When antipolar Pbca-ZrO2 with 12.5% of the host cations replaced by yttrium and 3.12% of the oxygen sites left vacant to compensate (clamped to the polar phase's (111) plane at +2% biaxial strain, in its own lowest orientation, one quasi-random Zr28Y4O62 cell) is calculated with r2SCAN+rVV10, the volume per cation site is 35.16 Å³ and the mean in-plane stress (positive if tensile) is 5.5 GPa.

When Mg-Zr co-doped h-BN-like AlN (8.33% Mg, 8.33% Zr of cation sites), constrained to be planar (clamped to the wurtzite phase's (0001) plane at 0% biaxial strain, one quasi-random Al40Mg4Zr4N48 cell) is calculated with r2SCAN+rVV10, the volume per cation site is 19.59 Å³, the c/a ratio is 1.415 and the mean in-plane stress (positive if tensile) is -28.5 GPa.

When polar orthorhombic ZrO2 (space group Pca2_1) with 6.25% of the cations replaced by La and 6.25% by Nb (clamped to the polar phase's (001) plane at -2% biaxial strain, in its own lowest orientation, one quasi-random Zr28La2Nb2O64 cell) is calculated with r2SCAN+rVV10, the volume per cation site is 34.43 Å³ and the mean in-plane stress (positive if tensile) is -1.1 GPa.

We ran r2SCAN+rVV10 on polar orthorhombic HfO2 (space group Pca2_1) with 3.12% of the cations replaced by Mg and 6.25% by Nb (stress-free, one quasi-random Hf29Nb2MgO64 cell, lowest unconstrained path found for polarization reversal in 32 formula units) and found that its volume per cation site (at the transition state) is 32.66 Å³ and its theoretical band gap (at the transition state) is 3.60 eV.

When layered hexagonal phase of Zn0.67Mg0.33O with lanthanum on 8.33% of the cation sites and a compensating cation-vacancy concentration of 4.17% of those sites, constrained to stay flat (stress-free, one quasi-random Zn26Mg16La4O48 cell) is calculated with r2SCAN+rVV10, the volume per cation site is 23.40 Å³ and the c/a ratio is 1.248.

We ran r2SCAN+rVV10 on Li and Ta co-doped wurtzite AlN (8.33% and 8.33% of cation sites, respectively) (stress-free, one quasi-random Al40Li4Ta4N48 cell, uniform polarization reversal through the layered hexagonal structure) and found that its volume per cation site (at the transition state) is 20.31 Å³, its c/a ratio (at the transition state) is 1.303 and its theoretical band gap (at the transition state) is 1.20 eV.

When tetragonal P42/nmc Hf0.5Zr0.5O2 with Mg and Nb substituting 6.25% and 12.5% of the cations, respectively (stress-free, one quasi-random Hf13Zr13Nb4Mg2O64 cell) is calculated with r2SCAN+rVV10 (remark: the tetragonal cell is distorted, and is tetragonal only on average), the volume per cation site is 33.15 Å³.

We ran r2SCAN+rVV10 on Sr/Ta co-doped orthorhombic Pbcn HfO2 with 3.12% Sr and 6.25% Ta on the cation sites (stress-free, one quasi-random Hf29Ta2SrO64 cell) and found that its volume per cation site is 36.53 Å³.

We ran r2SCAN+rVV10 on polar orthorhombic ZrO2 (space group Pca2_1) with 6.25% of the cations replaced by Y and 3.12% by W (stress-free, one quasi-random Zr29Y2WO64 cell, lowest unconstrained path found for polarization reversal in 32 formula units) and found that its volume per cation site (at the transition state) is 34.38 Å³ and its theoretical band gap (at the transition state) is 3.38 eV.

We ran r2SCAN+rVV10 on polar orthorhombic (Pca21) Hf0.5Zr0.5O2 with Sc on 3.12% of the cation sites and F on 1.56% of the anion sites (stress-free, one quasi-random Zr16Hf15ScO63F cell, lowest unconstrained path found for polarization reversal in 32 formula units) and found that its volume per cation site (at the transition state) is 33.24 Å³ and its theoretical band gap (at the transition state) is 4.60 eV.

We ran r2SCAN+rVV10 on wurtzite ZnO with S on 2.08% of the anion sites (stress-free, Zn48O47S cell, lowest unconstrained path found for polarization reversal in 48 formula units) and found that its volume per cation site (at the transition state) is 24.19 Å³, its c/a ratio (at the transition state) is 1.614 and its theoretical band gap (at the transition state) is 1.21 eV.

We ran r2SCAN+rVV10 on polar orthorhombic ZrO2 (S.G. 29, Pca21), 1.56% O site vacancies, uncompensated ((001) film at -2% biaxial strain, Zr32O63 cell, lowest unconstrained path found for polarization reversal in 32 formula units) and found that its volume per cation site (at the transition state) is 32.97 Å³ and its theoretical band gap (at the transition state) is 1.95 eV.

When wurtzite-type ZnS with calcium substituted on 33.3% of the cation sites (stress-free, one quasi-random Zn32Ca16S48 cell, lowest unconstrained path found for polarization reversal in 48 formula units) is calculated with r2SCAN+rVV10, the volume per cation site (at the transition state) is 44.38 Å³, the c/a ratio (at the transition state) is 1.589 and the theoretical band gap (at the transition state) is 2.63 eV.

When vacancy-compensated Sr-doped Pca2₁ Hf0.5Zr0.5O2, Sr on 3.12% of cation sites and vacancies on 1.56% of O sites ((111) film at -1% biaxial strain, one quasi-random Zr16Hf15SrO63 cell, lowest unconstrained path found for polarization reversal in 32 formula units) is calculated with r2SCAN+rVV10, the volume per cation site (at the transition state) is 33.69 Å³ and the theoretical band gap (at the transition state) is 4.14 eV.

When polar orthorhombic (Pca21) HfO2 with Sn on 6.25% of the cation sites ((001) film at +2% biaxial strain, one quasi-random Hf30Sn2O64 cell, uniform polarization reversal with the polar and spacer layers swapping roles) is calculated with r2SCAN+rVV10, the volume per cation site (at the transition state) is 34.31 Å³ and the theoretical band gap (at the transition state) is 4.64 eV.

We ran r2SCAN+rVV10 on wurtzite AlN with Ga on 8.33% of the cation sites and La on 8.33% of the cation sites (stress-free, one quasi-random Al40Ga4La4N48 cell, lowest unconstrained path found for polarization reversal in 48 formula units) and found that its volume per cation site (at the transition state) is 22.79 Å³, its c/a ratio (at the transition state) is 1.627 and its theoretical band gap (at the transition state) is 2.77 eV.